Calculated properties

Within vdW-DF2, the (100) surface of PtFe [No. 12] (8.6 Å film) (remark: doubtful: it includes the strain energy of another functional's geometry) is found to have a γ_surf of 1.32 J/m2.

The (110) surface of GaAgCs2Cl6 [No. 225] (14.3 Å film) was studied in PET-MAD-S 1.6 (machine-learned potential), where its γ_surf equals 0.22 J/m2.

The (010) surface of Rh3Mg2Si [No. 65] (12.7 Å film) was studied in r²SCAN+SOC, where its γ_surf equals 1.90 J/m2.

Within GGA-PBEsol, the (10-10) surface of AlCo2Si2 [No. 164] (10.1 Å film) is found to have a γ_surf of 2.57 J/m2.

Within r²SCAN+SOC, the (010) surface of RuTaSi [No. 62] (3.8 Å film) (remark: doubtful: it includes the strain energy of another functional's geometry) is found to have a γ_surf of 2.70 J/m2.

The (100) surface of AuCo2Zr2 [No. 127] (3.4 Å film) was studied in r²SCAN+rVV10 (remark: doubtful: it includes the strain energy of another functional's geometry), where its γ_surf equals 2.01 J/m2.

Within r²SCAN, the (100) surface of tetragonal HfO2 (8.9 Å film) (remark: doubtful: the cell's symmetry or starting geometry may have kept it from a lower structure) is found to have a γ_surf of 1.75 J/m2.

Within EAM (force field), the (10-11) surface of CuCo [No. 166] (8.5 Å film) is found to have a γ_surf of 1.88 J/m2.